DFT results

interstitial H near the interface of Hf0.5Zr0.5O2/SiO2 on Si(001), 0.7 Å into the amorphous SiO2 from interface 2, the first interface of SiO2 with Hf0.5Zr0.5O2, bonded to 1 O at charge +1, bonded to 1 Si at charge -1 / HSE06 (remark: one site in one model; includes a wider rearrangement of the stack; its depth differs with its charge; this method missed its lab check) / transition level above valence band of Si (+1/-1): 0.35 eV / transition level below conduction band of Si (+1/-1): 0.77 eV / transition level above valence band of amorphous SiO2 (+1/-1): 3.88 eV / transition level below conduction band of amorphous SiO2 (+1/-1): 3.59 eV / transition level above valence band of amorphous Hf0.5Zr0.5O2 (+1/-1): 3.46 eV / transition level below conduction band of amorphous Hf0.5Zr0.5O2 (+1/-1): 1.85 eV
V_O defect in the interface region of HfSiO4 on Si(001), 7.1 Å into the amorphous HfSiO4 from interface 1, the upper (001) face of Si against HfSiO4, at a site bonded to 2 Hf + 1 Si / r²SCAN (remark: one site in one model; one charge is only metastable; a nearby site is lower; a lower state of another sort isn't counted; not converged with the cell's size; a lower structure may be missing; the same calculation in HSE06 missed its lab check) / transition level above valence band of Si (+2/+1): 1.56 eV
B_Si–H near the SiO2-on-Si(001) interface, model 2, 0.6 Å into the amorphous SiO2 from interface 1 / r²SCAN (remark: one site in one model; one charge is only metastable; the same calculation in HSE06 missed its lab check) / transition level above valence band of Si (+2/+1): -0.22 eV / transition level above valence band of Si (+2/0): -0.99 eV / transition level above valence band of Si (+1/0): -1.76 eV
Hf on Si's site near the interface of HfO2 on Si(001), 0.4 Å into the amorphous HfO2 from interface 2, the lower (001) face of Si against HfO2, at a site bonded to 2 O + 2 Si / TASK (remark: one site in one model; includes a wider rearrangement of the stack; the same calculation in HSE06 missed its lab check) / transition level above valence band of Si (+1/0): 0.15 eV
missing Si atom close to the Si4O5N2/Si(001) heterointerface, 1.0 Å into the Si from interface 1, at a site bonded to 1 O + 3 Si / HSE06 (remark: one site in one model; one charge is only metastable; its rebonding leaves an atom further out short of a bond; this method missed its lab check) / transition level above valence band of Si (+2/+1): -0.19 eV / transition level below conduction band of Si (+2/+1): 1.31 eV / transition level above valence band of amorphous Si4O5N2 (+2/+1): 2.31 eV / transition level below conduction band of amorphous Si4O5N2 (+2/+1): 3.69 eV
Si vacancy with added 3 H near the interface of Si3N4 on Si(001), 3.8 Å into the Si from interface 1 / TASK (remark: one site in one model; one charge is only metastable; the same calculation in HSE06 missed its lab check) / transition level above valence band of Si (+1/0): -0.04 eV